Si(111), with one H on each top Si atom, then modified (added H: 3.5 per nm²), recoil ejection of SiH2 from the surface, kick along the outward normal to the group SiH2 as a whole, which has 2 Si-Si bonds to the surface and whose Si lies 0.94 Å below the highest atom, 1.15 nm² cell at 0 K, one trajectory after a recoil of 6.554 eV; r2SCAN molecular dynamics; maximum restoring force on SiH<sub>2</sub> 3.43 eV/Å; Δz(SiH<sub>2</sub>) at peak force 1.13 Å; SiH<sub>2</sub> desorption angle, measured from the normal as it comes clear 8 °; lateral KE of the ejected SiH<sub>2</sub> as it comes clear 0.01 eV; internal kinetic energy E<sub>kin</sub>,int of SiH<sub>2</sub> on clearing the surface 0.00 eV; kinetic energy of the substrate when the SiH<sub>2</sub> group clears the surface 0.50 eV